First-principles data

Q: What does PBEsol on HSE06 geometries give for an O vacancy (charge 0; 0.9 Å into the amorphous SiO2 from the interface; nearest its centre are Si at 1.4 Å, Si at 1.4 Å and O at 2.4 Å) in a stack of Si(110)–SiO2 interface (remark: atoms' shifts narrowly missed their lab check; one small model of the interface)?
A: The defect-induced Si 2p BE shift without final-state effects (one atom 3.3 Å from the defect center, lower signed value of the 2 site types there) is 0.09 eV, the change in Si 2p binding energy on introducing the defect (initial-state model, single atom, higher in value of 2 kinds of site 3.3 Å from the defect centre) is 0.24 eV, the initial-state contribution to the defect-induced O 1s binding-energy shift of an atom 3.5 Å from the defect's center is 0.02 eV, the defect-induced initial-state O 1s binding-energy shift averaged over 2 atoms 3.7 Å from the defect center is 0.01 eV, the defect-induced initial-state O 1s binding-energy shift averaged over 2 atoms 3.8 Å from the defect center is 0.02 eV and the initial-state contribution to the defect-induced O 1s binding-energy shift of an atom 3.9 Å from the defect's center is 0.02 eV.

Task: estimate the PBEsol on HSE06 geometries result for a Si dangling bond (backed by two Si and one O) with P in place of the Si (charge -2; 0.4 Å into the Si from the interface; nearest its centre are P at 0.0 Å, Si at 2.2 Å and Si at 2.2 Å) in a stack of HfO2 on Si(001) (remark: atoms' shifts narrowly missed their lab check; one small model of the interface; includes a wider rearrangement of the stack).
Answer: defect-induced Si 2p BE shift without final-state effects (one atom 2.2 Å from the defect center, lower signed value of the 2 site types there) -0.20 eV, change in Si 2p binding energy on introducing the defect (initial-state model, single atom, higher in value of 2 kinds of site 2.2 Å from the defect centre) -0.14 eV, initial-state contribution to the defect-induced O 1s binding-energy shift of an atom 3.4 Å from the defect's center -1.65 eV, defect-induced O 1s BE shift without final-state effects (one atom 3.6 Å from the defect center, lower signed value of the 2 site types there) -0.45 eV, change in O 1s binding energy on introducing the defect (initial-state model, single atom, higher in value of 2 kinds of site 3.6 Å from the defect centre) -0.26 eV and defect-induced initial-state Si 2p binding-energy shift averaged over 2 atoms 3.7 Å from the defect center (lower-valued of 2 site types at that distance) -0.51 eV

Q: What does PBEsol on HSE06 geometries give for a Si dangling bond (backed by two Si and one O) with added F (charge 0; 0.2 Å into the amorphous SiO2 from the Si/SiO2 interface at the channel's lower face; nearest its centre are F at 0.8 Å, Si at 0.8 Å and O at 2.0 Å) in a stack of HfO2/N-incorporated SiO2 on (001) silicon (remark: atoms' shifts narrowly missed their lab check; one small model of the interface)?
A: The initial-state contribution to the defect-induced Si 2p binding-energy shift of an atom 3.8 Å from the defect's center is 0.04 eV, the initial-state contribution to the defect-induced Si 2p binding-energy shift of an atom 3.9 Å from the defect's center is 0.03 eV, the initial-state contribution to the defect-induced O 1s binding-energy shift of an atom 4.0 Å from the defect's center is 0.00 eV, the initial-state contribution to the defect-induced Si 2p binding-energy shift of an atom 4.0 Å from the defect's center is -0.03 eV, the initial-state contribution to the defect-induced O 1s binding-energy shift of an atom 4.1 Å from the defect's center is -0.05 eV and the defect-induced initial-state Si 2p binding-energy shift averaged over 4 atoms 4.3 Å from the defect center is 0.01 eV.